Simulation summary

tetragonal Ge1 I4 Rb1 Tl1 (I4mm)
functional: r²SCAN+rVV10
average Bader volume of Rb: 31.3 Å3
average Bader volume of Tl: 36.8 Å3
average Bader volume of Ge: 18.1 Å3
average Bader volume of I: 50.2 Å3

double perovskite Sr2GdSbO6
functional: r²SCAN shifted to the HSE06 gap
photon energy at which the direct absorption coefficient reaches 1 μm⁻¹: 5.86 eV
calculated absorption threshold measured from the band-gap energy: 0.25 eV
photon energy at which the direct absorption coefficient reaches 10 μm⁻¹: 6.16 eV
optical absorption coefficient for vertical transitions at a wavelength of 589 nm: 0.00 per μm
photovoltaic efficiency limit of a 0.5 μm film from direct optical transitions: 0.0 %

monoclinic intermetallic Ba3Rh4Zn2 (C2/m)
functional: r2SCAN meta-GGA
unscreened free-carrier plasma energy ħω_p: 2.09 eV
lowest of the three principal unscreened plasma energies: 1.62 eV
lowest volume plasmon energy E_p: 9.09 eV
negative of the ratio of the real to the imaginary part of the permittivity at 633 nm: 0.03
fraction of incident sunlight absorbed by an opaque specimen: 47 %
luminous transmittance of a 10 nm thick film: 29 %

tetragonal calcium platinum copper silicide CaPtCuSi2 (I-4m2)
functional: r2SCAN meta-GGA
energy width ΔE of the hyperbolic window: 0.00 eV
average interband contribution to Im(ε) in the 800–2500 nm range: 27

monoclinic lithium europium gadolinium selenide LiEuGdSe3 (C2/m)
functional: r²SCAN+rVV10
formation energy from the elements: -2.05 eV atom⁻¹

tetragonal intermetallic TaWRh6 (P4/mmm)
functional: r2SCAN meta-GGA
ρ × λ (worst axis): 11.2 ×10⁻¹⁶ Ω m²

orthorhombic B1 Sc3 Se6 (Cmc2_1)
functional: r2SCAN meta-GGA
number of electrons in occupied 3d states per Sc atom: 1.6
number of electrons in occupied 2p states per B atom: 2.3
number of electrons in occupied 4p states per Se atom: 4.6
occupied Se 4p band centre relative to the VBM: -2.59 eV

hexagonal intermetallic CaRh2Ga9 (P6/mmm)
functional: r2SCAN meta-GGA
formation energy from the elements: -0.42 eV atom⁻¹